{"compound": "In6Ti5", "space_group": "Immm, orthorhombic", "method": "PET-OMat-S (machine-learned potential)", "lowest zone-center optical phonon frequency (negative if imaginary) [cm-1]": 56.55}
{"compound": "pyrite-type O2Pb", "space_group": "Pa-3, cubic", "system": "(1 1 0)-oriented surface, film 5.7 angstroms in thickness", "method": "SevenNet-0 (machine-learned potential)", "surface energy γ [J/m^2]": 0.85}
{"compound": "Cu3Sr", "system": "(11-20) film, thickness ≈ 10 Å, Zn substituted for the outermost Cu", "method": "GGA-PBEsol", "WF [eV]": 3.38}
{"compound": "AlB2-type B2V", "system": "chlorine substituting for boron, on 1 of 16 sublattice sites", "method": "HSE", "substitution energy [eV]": 9.35}
{"compound": "Ge4IrNi4PdSi2", "space_group": "I4mm, tetragonal", "method": "r2SCAN+rVV10", "atomic volume [A^3/atom]": 13.6}
{"compound": "AsCdPSi", "space_group": "I212121, orthorhombic", "method": "HSE", "theoretical largest gap near EF [eV]": 1.871, "theoretical HOMO-LUMO energy gap ΔEHL [eV]": 1.871}
{"compound": "AuNb2", "space_group": "Fmmm, orthorhombic", "method": "HSE", "theoretical bandgap [eV]": 0.00}
{"compound": "Ag2AsS3", "space_group": "Imm2", "system": "(010) surface, 5.7 Å film", "method": "GGA-PBEsol", "electronic density of states near the Fermi level (within about 0.2 eV) [states/eV per atom]": 0.374}
{"compound": "O7SeTe2", "space_group": "Pmn21, orthorhombic", "method": "SevenNet-l3i5+D3(BJ) (machine-learned potential)", "lowest zone-center optical phonon frequency (negative if imaginary) [cm-1]": 46.42}
{"compound": "AgAlSe2", "space_group": "P3m1, trigonal", "system": "(11-20)-oriented surface, film 5.6 angstroms in thickness", "method": "r²SCAN", "electron affinity χ [eV]": 3.84}
{"compound": "CNb2", "space_group": "P-3m1, trigonal", "system": "(11-20)-oriented surface, film 4.7 angstroms in thickness", "method": "r²SCAN", "surface energy γ [J/m^2]": 3.12}
{"compound": "GaIrSc", "space_group": "P-62m, hexagonal", "system": "(10-10)-oriented surface, film 18.2 angstroms in thickness", "method": "r²SCAN", "average nearest-neighbour interatomic distance [Å]": 2.620, "separation of the film's two opposite outermost atomic planes [Å]": 16.48, "minimum atomic pair distance r_min [Å]": 2.529}
{"compound": "AgBrCl", "space_group": "Cm, monoclinic", "system": "sheet, 3-layer slab", "method": "rVV10", "electronic density of states near the Fermi level (within about 0.2 eV) [states/eV per atom]": 0.798}
{"compound": "S2Se4Sn2Ti", "space_group": "P-3m1, trigonal", "system": "zirconium substituting for titanium, on 1 of 4 sublattice sites", "method": "r2SCAN+D3(BJ)-ATM", "substitution energy [eV]": -0.94}
{"compound": "AgPS4Zn", "space_group": "I-4, tetragonal", "system": "(1 0 0)-oriented surface, film 5.7 angstroms in thickness", "method": "HSE", "IP [eV]": 6.80}
{"compound": "Ag5La3Zn6", "space_group": "C2/m, monoclinic", "system": "neutral zinc vacancy (8-fold site), 28-atom supercell", "method": "HSE", "electronic density of states near the Fermi level (within about 0.4 eV) [states/eV per atom]": 0.511}
{"compound": "CuHfPd2", "system": "(100) film, approximately 8 Å in thickness, {110}-oriented with respect to the parent tetragonal axes", "method": "vdW-DF3-opt2", "electronic density of states near the Fermi level (within about 0.2 eV) [states/eV per atom]": 0.843}
{"compound": "Al2Au4Sr3", "space_group": "C2/m, monoclinic", "method": "PET-OMAD-S (machine-learned potential)", "lowest zone-center optical phonon frequency (negative if imaginary) [cm-1]": 47.97}
{"compound": "Ba2LaNbO6", "space_group": "C2/m, monoclinic", "system": "tin substituting for niobium, x_Sn = 25%", "method": "GGA-PBEsol", "total magnetic moment per cell [μB]": 1, "highest spin moment of any atom [μB]": 0.077}
{"compound": "As7B2Ga2In4N", "space_group": "Cm, monoclinic", "system": "pair in the far arrangement", "method": "GGA-PBEsol", "remark": "doubtful: the reference from which the result counts may be unsound", "energy change ΔE on forming the pair from isolated defects [eV]": -0.240}
{"compound": "PtTaZn2", "space_group": "P4mm, tetragonal", "system": "manganese substituting for tantalum, on 1 of 8 sublattice sites", "method": "BEEF-vdW", "remark": "doubtful: it includes the strain energy of another functional's geometry", "substitution energy [eV]": 0.38}
{"compound": "AgCu5Sn2", "space_group": "Pmm2, orthorhombic", "method": "GGA-PBEsol", "electronic density of states near the Fermi level (within about 0.4 eV) [states/eV per atom]": 0.256}
{"compound": "WPd12", "space_group": "Im-3", "system": "(001) surface, 3.7 Å film", "method": "r2SCAN+SOC", "WF [eV]": 4.65}
{"compound": "AsGaIn3Sb3", "space_group": "R3m, rhombohedral", "system": "(11-20)-oriented surface, film 11.2 angstroms in thickness", "method": "r²SCAN", "theoretical min. direct gap [eV]": 0.737}
{"compound": "Hf5SSe8Te", "space_group": "Cm, monoclinic", "method": "HSE06+D3", "theoretical bandgap [eV]": 1.02}
{"compound": "CaCdK2Sb2", "space_group": "P-4m2, tetragonal", "system": "tin substituting for antimony, on 1 of 8 sublattice sites", "method": "GGA-PBEsol", "theoretical HOMO-LUMO energy gap ΔEHL [eV]": 0.030}
{"compound": "Hf2S7Se3Zr3", "space_group": "Cm, monoclinic", "system": "sheet, 1-layer slab", "method": "HSE06+D3", "theoretical bandgap [eV]": 1.57}
{"compound": "CuGa6Sr", "space_group": "P4/mmm, tetragonal", "method": "GGA-PBEsol", "atomic volume [A^3/atom]": 18.6}
{"compound": "PdRu3Si3Zr2", "space_group": "Amm2, orthorhombic", "system": "(1 1 0)-oriented surface, film 5.3 angstroms in thickness", "method": "WC", "WF [eV]": 3.98}
{"compound": "Al3Ir2RhZr3", "space_group": "P-62m, hexagonal", "system": "(10-10)-oriented surface, film 12.2 angstroms in thickness", "method": "r²SCAN", "WF [eV]": 4.03}
{"compound": "Co4Mo4Rh3Ru5", "space_group": "Fmm2, orthorhombic", "method": "GGA-PBEsol", "density [g/cc]": 11.48, "average nearest-neighbour interatomic distance [Å]": 2.593, "unit-cell edge length a [Å]": 7.428, "b [Å]": 7.492, "c [Å]": 14.91, "mean separation ⟨d⟩ between ruthenium and its 12 closest neighbors [Å]": 2.649}
{"compound": "Ta3Pd2", "space_group": "I4/mmm", "system": "neutral Pd vacancy, 25-atom cell", "method": "r2SCAN-L", "electronic density of states near the Fermi level (within about 0.4 eV) [states/eV per atom]": 0.771}